Relaxed structures from a DFT study of these cases:
- MoO2Cl2 adsorbed on a full inhibitor layer of (dimethylamino)trimethylsilane (bound by SiMe3(NMe2) + H* → SiC3H9* + C2H7N; 2.3 per nm²) on hydroxylated rutile SnO2(110), with 4.7 terminal OH and 4.7 bridging OH per nm²
- the reaction O-H* + MoO2Cl2 → O-MoO2Cl* + HCl at a full inhibitor layer of (dimethylamino)trimethylsilane (bound by SiMe3(NMe2) + H* → SiC3H9* + C2H7N; 2.3 per nm²) on hydroxylated rutile SnO2(110), with 4.7 terminal OH and 4.7 bridging OH per nm²
- the reaction O-[C3H9Si]* + MoO2Cl2 → O-MoO2Cl* + [C3H9Si]Cl at a full inhibitor layer of (dimethylamino)trimethylsilane (bound by SiMe3(NMe2) + H* → SiC3H9* + C2H7N; 2.3 per nm²) on hydroxylated rutile SnO2(110), with 4.7 terminal OH and 4.7 bridging OH per nm²
- MoO2Cl2 adsorbed on a full inhibitor layer of (dimethylamino)trimethylsilane (bound by SiMe3(NMe2) + H* → SiC3H9* + C2H7N; 2.3 per nm²), less one molecule per cell, on hydroxylated rutile SnO2(110), with 4.7 terminal OH and 4.7 bridging OH per nm²
- the reaction O-H* + MoO2Cl2 → O-MoO2Cl* + HCl at a full inhibitor layer of (dimethylamino)trimethylsilane (bound by SiMe3(NMe2) + H* → SiC3H9* + C2H7N; 2.3 per nm²), less one molecule per cell, on hydroxylated rutile SnO2(110), with 4.7 terminal OH and 4.7 bridging OH per nm²
- the reaction O-[C3H9Si]* + MoO2Cl2 → O-MoOCl2(O[C3H9Si])* at a full inhibitor layer of (dimethylamino)trimethylsilane (bound by SiMe3(NMe2) + H* → SiC3H9* + C2H7N; 2.3 per nm²), less one molecule per cell, on hydroxylated rutile SnO2(110), with 4.7 terminal OH and 4.7 bridging OH per nm²

They can include metastable forms and reference structures, such as a clean host or a free molecule. Learned potentials proposed many of the starting structures, and made any amorphous part.

A slab (C6Cl2H40MoO110Si2Sn48), relaxed in r2SCAN+rVV10 with the first 90 atoms held:
209
Lattice="11.7086 0 0 4.0184 10.9974 0 0 0 32.5" pbc="T T F"
H 0.828 0.143 6.004
H 3.453 1.976 6.006
H 6.062 3.806 6
H 8.692 5.643 6.003
H 11.317 7.475 6.007
H 13.927 9.304 6.001
O 2.922 1.295 6.444
O 5.537 3.125 6.444
O 8.164 4.962 6.444
O 10.786 6.794 6.445
O 13.402 8.622 6.445
O 4.319 10.459 6.444
H 6.565 1.755 6.693
H 9.187 3.588 6.692
H 11.807 5.422 6.694
H 2.718 7.256 6.695
H 5.341 9.089 6.694
H 7.963 10.921 6.693
O 7.095 1.01 7.107
O 9.716 2.843 7.107
O 12.337 4.676 7.109
O 3.249 6.51 7.108
O 5.871 8.343 7.108
O 8.492 10.176 7.108
O 9.669 0.12 8.24
O 12.29 1.953 8.241
O 3.202 3.786 8.242
O 5.824 5.619 8.24
O 8.445 7.452 8.241
O 11.066 9.284 8.242
Sn 2.659 1.777 8.392
Sn 5.279 3.61 8.392
Sn 7.901 5.443 8.391
Sn 10.522 7.275 8.392
Sn 13.143 9.109 8.392
Sn 4.056 10.942 8.392
Sn 8.5 1.793 8.464
Sn 11.122 3.626 8.466
Sn 2.034 5.459 8.466
Sn 4.655 7.292 8.465
Sn 7.277 9.125 8.466
Sn 9.898 10.958 8.466
O 4.719 1.633 8.638
O 7.339 3.466 8.635
O 9.961 5.299 8.638
O 12.582 7.132 8.639
O 3.494 8.965 8.635
O 6.116 10.798 8.637
O 7.262 0.776 9.745
O 9.883 2.609 9.745
O 12.504 4.442 9.746
O 3.417 6.274 9.745
O 6.038 8.107 9.745
O 8.659 9.94 9.746
O 11.658 0.071 10.449
O 2.571 1.904 10.45
O 5.192 3.738 10.449
O 7.813 5.571 10.449
O 10.434 7.403 10.45
O 13.055 9.236 10.45
Sn 1.314 0.911 11.747
O 5.114 1.058 11.712
Sn 3.936 2.744 11.747
O 7.735 2.891 11.712
Sn 6.556 4.577 11.747
O 10.356 4.724 11.713
Sn 9.178 6.41 11.747
O 12.977 6.557 11.713
Sn 11.799 8.243 11.747
O 3.89 8.39 11.713
Sn 14.42 10.076 11.748
O 6.511 10.223 11.714
Sn 7.173 0.905 11.802
Sn 9.794 2.737 11.802
Sn 12.415 4.57 11.802
Sn 3.328 6.403 11.802
Sn 5.949 8.236 11.802
Sn 8.57 10.069 11.803
O 9.226 0.759 11.857
O 11.847 2.592 11.857
O 2.76 4.425 11.858
O 5.381 6.258 11.858
O 8.002 8.091 11.858
O 10.623 9.924 11.857
O 2.657 1.782 13.054
O 5.278 3.615 13.054
O 7.899 5.448 13.054
O 10.52 7.281 13.055
O 13.141 9.114 13.055
O 4.054 10.947 13.054
O 12.365 4.633 13.85
O 3.28 6.469 13.845
O 5.905 8.302 13.848
O 8.525 10.133 13.849
O 7.131 0.968 13.852
O 9.75 2.803 13.854
Sn 11.698 0.017 15.097
O 9.646 0.164 15.061
Sn 2.609 1.846 15.097
O 12.263 1.998 15.054
Sn 5.233 3.68 15.093
O 3.175 3.828 15.052
Sn 7.854 5.514 15.101
Sn 13.706 5.505 15.147
O 5.8 5.665 15.058
Sn 4.621 7.344 15.149
Sn 10.472 7.345 15.102
O 8.418 7.491 15.058
Sn 13.095 9.181 15.095
O 11.04 9.323 15.067
Sn 5.843 0.01 15.166
O 4.666 1.695 15.174
Sn 8.474 1.849 15.166
O 7.294 3.532 15.18
Sn 11.087 3.677 15.167
O 9.911 5.362 15.184
O 12.531 7.194 15.191
O 3.444 9.029 15.178
Sn 7.244 9.175 15.159
O 6.063 10.859 15.18
O 7.21 0.865 16.449
O 3.344 6.368 16.443
O 9.834 2.709 16.48
O 12.432 4.554 16.465
O 5.964 8.199 16.457
O 8.599 10.003 16.457
O 2.517 1.953 17.145
O 5.171 3.787 17.136
O 13.032 9.275 17.148
O 11.627 0.118 17.154
O 7.803 5.614 17.164
O 10.407 7.425 17.168
O 5.044 1.1 18.207
O 7.718 2.953 18.29
O 3.802 8.416 18.316
O 6.472 10.269 18.309
Sn 1.293 0.941 18.432
Sn 3.918 2.771 18.408
Sn 6.541 4.604 18.424
O 10.358 4.796 18.398
O 12.941 6.619 18.442
Sn 11.759 8.31 18.417
Sn 14.391 10.124 18.431
Sn 7.118 0.982 18.505
O 2.749 4.437 18.526
Sn 12.4 4.626 18.528
Sn 3.294 6.439 18.491
Sn 9.148 6.444 18.462
Sn 5.892 8.295 18.516
Sn 8.523 10.123 18.536
O 9.2 0.795 18.623
Sn 9.764 2.793 18.564
O 5.38 6.283 18.613
O 7.963 8.112 18.647
O 10.587 9.978 18.588
O 11.846 2.624 18.671
O 13.063 9.228 19.748
O 2.686 1.747 19.78
O 5.302 3.59 19.761
O 7.933 5.389 19.811
O 10.463 7.396 19.772
O 4.085 10.896 19.788
H 3.204 1.034 20.237
H 5.82 2.82 20.185
H 4.606 10.13 20.196
H 8.439 4.663 20.265
O 6.68 1.461 20.411
O 5.531 8.754 20.447
O 9.515 3.163 20.503
O 3.307 6.442 20.536
H 10.94 7.013 20.533
H 13.218 8.63 20.517
O 8.342 10.601 20.479
O 12.443 4.808 20.595
H 6.038 0.807 20.734
H 3.952 5.763 20.795
H 4.963 8.085 20.859
H 12.289 3.931 20.982
O 12.589 7.331 21.403
H 7.575 7.668 21.418
H 9.63 0.079 21.49
H 12.238 2.026 21.476
Si 9.814 2.49 21.996
Si 8.213 10.013 22.038
H 8.086 0.71 22.065
H 9.224 7.759 22.066
C 9.16 0.763 22.201
Mo 13.404 6.011 22.177
C 8.209 8.151 22.159
C 11.65 2.336 22.345
Cl 3.133 4.073 22.274
H 5.777 10.463 22.293
H 10.632 10.188 22.579
H 2.723 0.887 22.729
H 12.102 3.221 22.794
C 6.694 10.793 22.784
H 5.784 0.693 23.025
H 7.937 3.73 23.032
C 9.707 10.602 22.99
H 11.785 1.535 23.078
H 9.435 4.676 23.086
H 7.842 7.864 23.149
H 9.409 0.412 23.207
C 9.016 3.672 23.195
O 12.278 5.451 23.284
Cl 3.103 7.211 23.528
H 6.615 10.528 23.843
H 9.635 10.252 24.025
H 9.181 3.359 24.229

A slab (C6Cl2H40MoO110Si2Sn48), relaxed in r2SCAN+rVV10 with the first 90 atoms held:
209
Lattice="11.7086 0 0 4.0184 10.9974 0 0 0 32.5" pbc="T T F"
H 0.828 0.143 6.004
H 3.453 1.976 6.006
H 6.062 3.806 6
H 8.692 5.643 6.003
H 11.317 7.475 6.007
H 13.927 9.304 6.001
O 2.922 1.295 6.444
O 5.537 3.125 6.444
O 8.164 4.962 6.444
O 10.786 6.794 6.445
O 13.402 8.622 6.445
O 4.319 10.459 6.444
H 6.565 1.755 6.693
H 9.187 3.588 6.692
H 11.807 5.422 6.694
H 2.718 7.256 6.695
H 5.341 9.089 6.694
H 7.963 10.921 6.693
O 7.095 1.01 7.107
O 9.716 2.843 7.107
O 12.337 4.676 7.109
O 3.249 6.51 7.108
O 5.871 8.343 7.108
O 8.492 10.176 7.108
O 9.669 0.12 8.24
O 12.29 1.953 8.241
O 3.202 3.786 8.242
O 5.824 5.619 8.24
O 8.445 7.452 8.241
O 11.066 9.284 8.242
Sn 2.659 1.777 8.392
Sn 5.279 3.61 8.392
Sn 7.901 5.443 8.391
Sn 10.522 7.275 8.392
Sn 13.143 9.109 8.392
Sn 4.056 10.942 8.392
Sn 8.5 1.793 8.464
Sn 11.122 3.626 8.466
Sn 2.034 5.459 8.466
Sn 4.655 7.292 8.465
Sn 7.277 9.125 8.466
Sn 9.898 10.958 8.466
O 4.719 1.633 8.638
O 7.339 3.466 8.635
O 9.961 5.299 8.638
O 12.582 7.132 8.639
O 3.494 8.965 8.635
O 6.116 10.798 8.637
O 7.262 0.776 9.745
O 9.883 2.609 9.745
O 12.504 4.442 9.746
O 3.417 6.274 9.745
O 6.038 8.107 9.745
O 8.659 9.94 9.746
O 11.658 0.071 10.449
O 2.571 1.904 10.45
O 5.192 3.738 10.449
O 7.813 5.571 10.449
O 10.434 7.403 10.45
O 13.055 9.236 10.45
Sn 1.314 0.911 11.747
O 5.114 1.058 11.712
Sn 3.936 2.744 11.747
O 7.735 2.891 11.712
Sn 6.556 4.577 11.747
O 10.356 4.724 11.713
Sn 9.178 6.41 11.747
O 12.977 6.557 11.713
Sn 11.799 8.243 11.747
O 3.89 8.39 11.713
Sn 14.42 10.076 11.748
O 6.511 10.223 11.714
Sn 7.173 0.905 11.802
Sn 9.794 2.737 11.802
Sn 12.415 4.57 11.802
Sn 3.328 6.403 11.802
Sn 5.949 8.236 11.802
Sn 8.57 10.069 11.803
O 9.226 0.759 11.857
O 11.847 2.592 11.857
O 2.76 4.425 11.858
O 5.381 6.258 11.858
O 8.002 8.091 11.858
O 10.623 9.924 11.857
O 2.657 1.782 13.054
O 5.278 3.615 13.054
O 7.899 5.448 13.054
O 10.52 7.281 13.055
O 13.141 9.114 13.055
O 4.054 10.947 13.054
O 3.28 6.468 13.847
O 5.906 8.301 13.849
O 8.525 10.133 13.85
O 7.13 0.968 13.852
O 9.751 2.804 13.854
O 12.365 4.633 13.851
Sn 11.698 0.017 15.098
O 9.646 0.165 15.06
Sn 2.609 1.846 15.097
O 12.264 1.998 15.054
Sn 5.232 3.68 15.094
O 3.174 3.828 15.054
Sn 7.855 5.515 15.101
O 5.8 5.664 15.061
Sn 4.621 7.345 15.15
Sn 10.472 7.345 15.103
O 8.419 7.491 15.059
Sn 13.095 9.181 15.096
O 11.04 9.323 15.067
Sn 5.842 0.01 15.166
O 4.666 1.696 15.174
Sn 8.474 1.849 15.166
O 7.293 3.533 15.182
Sn 11.088 3.678 15.168
O 9.911 5.363 15.186
Sn 13.705 5.505 15.151
O 12.53 7.194 15.191
O 3.445 9.029 15.179
Sn 7.244 9.176 15.162
O 6.063 10.859 15.181
O 7.209 0.864 16.447
O 3.343 6.369 16.445
O 9.834 2.709 16.479
O 12.429 4.555 16.471
O 5.965 8.2 16.459
O 8.6 10.005 16.459
O 2.519 1.951 17.146
O 5.168 3.786 17.138
O 13.035 9.27 17.146
O 11.63 0.116 17.157
O 7.807 5.615 17.166
O 10.409 7.421 17.17
O 5.046 1.103 18.209
O 7.716 2.954 18.281
O 3.805 8.415 18.326
O 6.475 10.267 18.313
Sn 1.296 0.942 18.434
Sn 3.916 2.771 18.411
Sn 6.541 4.604 18.419
O 10.353 4.79 18.412
O 12.942 6.616 18.446
Sn 11.761 8.307 18.416
Sn 14.392 10.122 18.433
Sn 7.117 0.983 18.502
O 2.745 4.435 18.531
Sn 12.397 4.623 18.54
Sn 3.296 6.438 18.493
Sn 9.15 6.444 18.466
Sn 5.896 8.293 18.52
Sn 8.524 10.126 18.543
O 9.199 0.791 18.609
Sn 9.763 2.787 18.562
O 5.382 6.281 18.601
O 10.587 9.976 18.592
O 11.846 2.622 18.675
O 7.969 8.113 18.652
O 13.062 9.225 19.737
O 2.685 1.749 19.78
O 5.299 3.598 19.764
O 7.926 5.391 19.814
O 10.468 7.389 19.777
O 4.096 10.893 19.786
H 3.208 1.036 20.236
H 5.818 2.837 20.191
H 4.615 10.131 20.198
H 8.422 4.667 20.274
O 6.707 1.472 20.412
O 9.504 3.114 20.503
O 3.328 6.412 20.537
H 10.948 6.982 20.522
H 13.207 8.644 20.522
O 5.55 8.737 20.454
O 8.344 10.628 20.481
O 12.411 4.831 20.609
H 6.075 0.821 20.759
H 3.963 5.718 20.78
H 4.986 8.066 20.867
H 12.205 3.971 21.01
H 8.412 0.234 21.444
O 12.633 7.35 21.4
H 7.641 7.726 21.507
H 14.176 10.964 21.651
H 12.121 2.111 21.828
C 9.291 0.526 22.01
Si 9.647 2.358 21.979
H 9.312 7.879 22.092
Si 8.218 10.093 22.059
Mo 13.429 6.028 22.186
C 8.288 8.237 22.219
Cl 3.079 4.039 22.276
H 5.759 10.422 22.303
C 11.412 2.469 22.584
H 10.627 10.416 22.639
H 2.629 0.919 22.664
H 7.45 3.186 22.744
C 6.658 10.827 22.77
H 11.713 3.459 22.929
H 5.687 0.887 23
C 9.67 10.791 23.009
H 9.134 0.237 23.055
C 8.481 3.296 23.091
H 8.724 4.362 23.109
H 7.967 7.952 23.226
O 12.303 5.524 23.319
H 11.539 1.798 23.439
Cl 3.173 7.203 23.509
H 6.598 10.612 23.841
H 8.527 2.93 24.119
H 9.589 10.483 24.056

A slab (C6H40O108Si2Sn48), relaxed in r2SCAN+rVV10 with the first 90 atoms held:
204
Lattice="11.7086 0 0 4.0184 10.9974 0 0 0 32.5" pbc="T T F"
H 0.828 0.143 6.004
H 3.453 1.976 6.006
H 6.062 3.806 6
H 8.692 5.643 6.003
H 11.317 7.475 6.007
H 13.927 9.304 6.001
O 2.922 1.295 6.444
O 5.537 3.125 6.444
O 8.164 4.962 6.444
O 10.786 6.794 6.445
O 13.402 8.622 6.445
O 4.319 10.459 6.444
H 6.565 1.755 6.693
H 9.187 3.588 6.692
H 11.807 5.422 6.694
H 2.718 7.256 6.695
H 5.341 9.089 6.694
H 7.963 10.921 6.693
O 7.095 1.01 7.107
O 9.716 2.843 7.107
O 12.337 4.676 7.109
O 3.249 6.51 7.108
O 5.871 8.343 7.108
O 8.492 10.176 7.108
O 9.669 0.12 8.24
O 12.29 1.953 8.241
O 3.202 3.786 8.242
O 5.824 5.619 8.24
O 8.445 7.452 8.241
O 11.066 9.284 8.242
Sn 2.659 1.777 8.392
Sn 5.279 3.61 8.392
Sn 7.901 5.443 8.391
Sn 10.522 7.275 8.392
Sn 13.143 9.109 8.392
Sn 4.056 10.942 8.392
Sn 8.5 1.793 8.464
Sn 11.122 3.626 8.466
Sn 2.034 5.459 8.466
Sn 4.655 7.292 8.465
Sn 7.277 9.125 8.466
Sn 9.898 10.958 8.466
O 4.719 1.633 8.638
O 7.339 3.466 8.635
O 9.961 5.299 8.638
O 12.582 7.132 8.639
O 3.494 8.965 8.635
O 6.116 10.798 8.637
O 7.262 0.776 9.745
O 9.883 2.609 9.745
O 12.504 4.442 9.746
O 3.417 6.274 9.745
O 6.038 8.107 9.745
O 8.659 9.94 9.746
O 11.658 0.071 10.449
O 2.571 1.904 10.45
O 5.192 3.738 10.449
O 7.813 5.571 10.449
O 10.434 7.403 10.45
O 13.055 9.236 10.45
Sn 1.314 0.911 11.747
O 5.114 1.058 11.712
Sn 3.936 2.744 11.747
O 7.735 2.891 11.712
Sn 6.556 4.577 11.747
O 10.356 4.724 11.713
Sn 9.178 6.41 11.747
O 12.977 6.557 11.713
Sn 11.799 8.243 11.747
O 3.89 8.39 11.713
Sn 14.42 10.076 11.748
O 6.511 10.223 11.714
Sn 7.173 0.905 11.802
Sn 9.794 2.737 11.802
Sn 12.415 4.57 11.802
Sn 3.328 6.403 11.802
Sn 5.949 8.236 11.802
Sn 8.57 10.069 11.803
O 9.226 0.759 11.857
O 11.847 2.592 11.857
O 2.76 4.425 11.858
O 5.381 6.258 11.858
O 8.002 8.091 11.858
O 10.623 9.924 11.857
O 2.657 1.782 13.054
O 5.278 3.615 13.054
O 7.899 5.448 13.054
O 10.52 7.281 13.055
O 13.141 9.114 13.055
O 4.054 10.947 13.054
O 9.743 2.81 13.85
O 12.36 4.64 13.848
O 3.278 6.477 13.844
O 5.901 8.311 13.849
O 7.122 0.975 13.852
O 8.52 10.142 13.85
O 9.643 0.166 15.045
O 12.261 1.998 15.042
O 3.175 3.83 15.044
O 5.798 5.666 15.044
O 8.417 7.495 15.043
O 11.037 9.331 15.046
Sn 11.695 0.02 15.099
Sn 2.605 1.853 15.1
Sn 5.229 3.686 15.097
Sn 7.85 5.518 15.102
Sn 13.706 5.511 15.145
Sn 10.469 7.352 15.099
Sn 13.091 9.186 15.097
Sn 5.84 0.013 15.163
O 4.664 1.699 15.19
Sn 8.468 1.847 15.158
O 7.289 3.533 15.193
Sn 11.082 3.676 15.16
O 9.908 5.365 15.193
O 12.529 7.198 15.19
Sn 4.622 7.348 15.152
O 3.441 9.031 15.187
Sn 7.246 9.179 15.157
O 6.064 10.864 15.197
O 12.455 4.512 16.447
O 3.369 6.34 16.438
O 7.211 0.856 16.454
O 9.832 2.681 16.466
O 5.988 8.189 16.454
O 8.606 10.007 16.464
O 5.15 3.807 17.15
O 12.996 9.325 17.15
O 11.611 0.15 17.156
O 2.509 1.981 17.158
O 7.76 5.648 17.161
O 10.376 7.48 17.154
O 5.045 1.112 18.225
O 12.928 6.624 18.238
O 3.825 8.452 18.221
O 7.699 2.964 18.292
O 10.306 4.785 18.263
O 6.474 10.287 18.316
Sn 1.281 0.96 18.441
Sn 3.904 2.794 18.424
Sn 6.521 4.628 18.439
Sn 9.145 6.46 18.438
Sn 11.767 8.295 18.423
Sn 14.383 10.129 18.43
Sn 7.115 0.985 18.502
Sn 9.747 2.808 18.542
Sn 12.366 4.646 18.497
Sn 3.275 6.477 18.489
Sn 5.89 8.308 18.508
Sn 8.524 10.136 18.54
O 2.734 4.469 18.648
O 5.35 6.298 18.65
O 9.193 0.803 18.672
O 11.826 2.637 18.687
O 7.97 8.132 18.685
O 10.598 9.966 18.668
O 2.685 1.757 19.799
O 5.303 3.574 19.785
O 7.925 5.416 19.8
O 10.567 7.237 19.785
O 13.169 9.073 19.786
O 4.092 10.892 19.785
H 3.215 1.025 20.218
H 5.837 2.805 20.176
H 8.449 4.681 20.224
H 11.111 6.489 20.186
H 13.703 8.328 20.196
H 4.612 10.114 20.178
O 6.735 1.451 20.426
O 12.155 5.185 20.437
O 3.025 6.971 20.44
O 5.488 8.737 20.441
O 9.521 3.289 20.477
O 8.329 10.64 20.484
H 6.099 0.798 20.76
H 4.869 8.073 20.785
H 11.687 4.5 20.932
H 2.497 6.292 20.885
H 8.702 0.405 21.507
H 7.482 7.745 21.575
H 10.451 0.408 21.79
H 9.238 7.821 21.789
Si 9.528 2.688 22.023
Si 8.242 10.064 22.043
C 9.499 0.831 22.115
C 8.283 8.208 22.15
H 11.998 2.891 22.345
H 5.801 10.404 22.314
H 7.132 3.143 22.416
H 10.67 10.365 22.563
H 2.675 0.88 22.73
C 6.698 10.786 22.804
C 11.105 3.249 22.87
C 8.066 3.457 22.887
H 8.113 4.55 22.855
H 5.744 0.816 23.011
H 11.179 4.334 22.985
C 9.724 10.721 22.981
H 9.333 0.524 23.153
H 8.172 7.903 23.195
H 11.145 2.821 23.876
H 8.027 3.16 23.938
H 6.634 10.531 23.865
H 9.676 10.372 24.016

A slab (C6Cl2H40MoO110Si2Sn48), relaxed in r2SCAN+rVV10 with the first 90 atoms held:
209
Lattice="11.7086 0 0 4.0184 10.9974 0 0 0 32.5" pbc="T T F"
H 0.828 0.143 6.004
H 3.453 1.976 6.006
H 6.062 3.806 6
H 8.692 5.643 6.003
H 11.317 7.475 6.007
H 13.927 9.304 6.001
O 2.922 1.295 6.444
O 5.537 3.125 6.444
O 8.164 4.962 6.444
O 10.786 6.794 6.445
O 13.402 8.622 6.445
O 4.319 10.459 6.444
H 6.565 1.755 6.693
H 9.187 3.588 6.692
H 11.807 5.422 6.694
H 2.718 7.256 6.695
H 5.341 9.089 6.694
H 7.963 10.921 6.693
O 7.095 1.01 7.107
O 9.716 2.843 7.107
O 12.337 4.676 7.109
O 3.249 6.51 7.108
O 5.871 8.343 7.108
O 8.492 10.176 7.108
O 9.669 0.12 8.24
O 12.29 1.953 8.241
O 3.202 3.786 8.242
O 5.824 5.619 8.24
O 8.445 7.452 8.241
O 11.066 9.284 8.242
Sn 2.659 1.777 8.392
Sn 5.279 3.61 8.392
Sn 7.901 5.443 8.391
Sn 10.522 7.275 8.392
Sn 13.143 9.109 8.392
Sn 4.056 10.942 8.392
Sn 8.5 1.793 8.464
Sn 11.122 3.626 8.466
Sn 2.034 5.459 8.466
Sn 4.655 7.292 8.465
Sn 7.277 9.125 8.466
Sn 9.898 10.958 8.466
O 4.719 1.633 8.638
O 7.339 3.466 8.635
O 9.961 5.299 8.638
O 12.582 7.132 8.639
O 3.494 8.965 8.635
O 6.116 10.798 8.637
O 7.262 0.776 9.745
O 9.883 2.609 9.745
O 12.504 4.442 9.746
O 3.417 6.274 9.745
O 6.038 8.107 9.745
O 8.659 9.94 9.746
O 11.658 0.071 10.449
O 2.571 1.904 10.45
O 5.192 3.738 10.449
O 7.813 5.571 10.449
O 10.434 7.403 10.45
O 13.055 9.236 10.45
Sn 1.314 0.911 11.747
O 5.114 1.058 11.712
Sn 3.936 2.744 11.747
O 7.735 2.891 11.712
Sn 6.556 4.577 11.747
O 10.356 4.724 11.713
Sn 9.178 6.41 11.747
O 12.977 6.557 11.713
Sn 11.799 8.243 11.747
O 3.89 8.39 11.713
Sn 14.42 10.076 11.748
O 6.511 10.223 11.714
Sn 7.173 0.905 11.802
Sn 9.794 2.737 11.802
Sn 12.415 4.57 11.802
Sn 3.328 6.403 11.802
Sn 5.949 8.236 11.802
Sn 8.57 10.069 11.803
O 9.226 0.759 11.857
O 11.847 2.592 11.857
O 2.76 4.425 11.858
O 5.381 6.258 11.858
O 8.002 8.091 11.858
O 10.623 9.924 11.857
O 2.657 1.782 13.054
O 5.278 3.615 13.054
O 7.899 5.448 13.054
O 10.52 7.281 13.055
O 13.141 9.114 13.055
O 4.054 10.947 13.054
O 9.747 2.803 13.848
O 12.365 4.636 13.844
O 3.287 6.475 13.844
O 7.125 0.966 13.851
O 5.904 8.306 13.852
O 8.523 10.13 13.854
O 12.264 1.996 15.049
Sn 11.701 0.017 15.103
O 9.648 0.161 15.065
Sn 2.607 1.848 15.099
Sn 5.231 3.68 15.087
O 3.173 3.828 15.051
Sn 7.856 5.514 15.101
Sn 13.71 5.513 15.139
O 5.803 5.665 15.056
Sn 10.471 7.349 15.101
O 8.417 7.492 15.054
Sn 13.092 9.182 15.099
O 11.036 9.328 15.063
Sn 5.834 0.009 15.169
O 4.662 1.694 15.17
Sn 8.469 1.844 15.158
O 7.292 3.531 15.184
Sn 11.087 3.677 15.158
O 9.912 5.363 15.18
O 12.53 7.198 15.182
Sn 4.631 7.348 15.158
O 3.444 9.03 15.193
Sn 7.242 9.173 15.166
O 6.065 10.86 15.188
O 7.204 0.857 16.445
O 12.45 4.538 16.444
O 3.354 6.37 16.435
O 9.838 2.688 16.457
O 5.971 8.213 16.477
O 8.58 10.012 16.477
O 5.157 3.773 17.123
O 11.648 0.121 17.168
O 2.522 1.934 17.156
O 7.791 5.633 17.162
O 10.391 7.458 17.161
O 13.015 9.288 17.159
O 5.045 1.096 18.205
O 7.714 2.957 18.268
O 10.32 4.788 18.268
O 12.965 6.644 18.297
Sn 3.911 2.778 18.408
Sn 6.532 4.595 18.399
Sn 11.764 8.286 18.435
O 3.838 8.457 18.359
Sn 14.377 10.139 18.418
Sn 1.29 0.955 18.464
Sn 7.114 0.978 18.497
Sn 9.763 2.8 18.533
Sn 12.378 4.653 18.498
O 5.367 6.255 18.522
Sn 9.155 6.449 18.452
Sn 3.302 6.453 18.48
O 6.442 10.245 18.454
O 9.181 0.813 18.596
O 11.848 2.649 18.65
O 2.739 4.45 18.593
Sn 5.896 8.262 18.554
O 10.592 9.954 18.634
Sn 8.523 10.128 18.56
O 7.979 8.117 18.692
O 5.31 3.558 19.744
O 11.638 0.069 19.765
O 2.696 1.758 19.8
O 7.929 5.376 19.821
O 10.57 7.229 19.799
O 13.078 9.218 19.771
H 3.233 1.036 20.229
H 5.845 2.795 20.16
H 8.479 4.62 20.206
H 11.119 6.492 20.213
O 6.744 1.472 20.408
O 12.224 5.231 20.429
O 9.516 3.294 20.462
O 3.263 6.684 20.489
O 5.611 8.145 20.548
O 8.394 10.68 20.487
H 13.517 8.844 20.557
H 4.009 10.582 20.626
H 6.124 0.815 20.763
H 2.587 6.134 20.917
H 11.939 4.522 21.018
H 12.337 2.345 21.34
H 6.793 5.641 21.385
H 9.408 0.375 21.587
H 7.65 7.843 21.551
O 15.119 9.375 21.669
Mo 4.4 7.981 21.945
H 9.372 7.99 21.946
Si 9.922 2.77 21.991
Si 8.284 10.177 22.076
H 5.859 10.775 22.133
C 11.787 2.662 22.228
C 8.367 8.327 22.213
Cl 5.869 5.442 22.28
C 9.198 1.107 22.369
H 8.117 1.183 22.466
H 12.247 3.581 22.608
C 2.727 0.005 22.73
H 2.866 1.091 22.723
H 10.692 10.469 22.669
H 9.592 5.073 22.872
H 5.773 0.958 23.014
H 11.977 1.905 22.995
C 9.738 10.864 23.026
C 9.258 4.068 23.149
H 8.167 4.071 23.175
H 8.155 8.006 23.235
H 9.609 0.716 23.304
Cl 2.913 6.679 23.278
O 5.376 8.38 23.257
H 6.526 10.696 23.754
H 9.639 10.56 24.073
H 9.608 3.881 24.168
